First-principles data

PET-OMat-S (machine-learned potential) gives Ti3W3Al2 (space group R32) a Hill shear modulus of 66.25 GPa, a VRH-averaged elastic modulus E of 175.2 GPa, a single-crystal elastic constant C11 of 255.6 GPa, a single-crystal elastic constant C12 of 115.6 GPa, a single-crystal elastic constant C13 of 128.6 GPa and a single-crystal elastic constant C33 of 223.5 GPa.